Within PET-OMat-S (machine-learned potential), Pd4HfLu3 (space group Cm, No. 8) (+0.8% uniaxial strain along [001]) is found to have an energy relative to the unstrained cell of 0.364 meV/atom and a uniaxial stress, positive in tension of 0.691 GPa.
PtSn2S3Se3 (space group P3m1, No. 156) was studied in PET-OMat-S+D3(BJ) (machine-learned potential) (remark: without LO-TO splitting), where its top optical phonon equals 320 cm-1.
WNbSSe3 (space group P3m1, No. 156) was studied in r2SCAN+D3(BJ)+SOC, where its density of states within about 0.2 eV of the Fermi level equals 0.496 states/eV per atom.
Within PET-OMat-S (machine-learned potential), lithium zinc phosphide (space group P4/nmm, No. 129) is found to have an elastic constant C44 of 22.47 GPa, a Poisson's ratio (Hill average) of 0.303, a longitudinal speed of sound in a polycrystal of 4.781 km/s, a transverse speed of sound in a polycrystal of 2.542 km/s and an elastic Debye temperature of 334.3 K.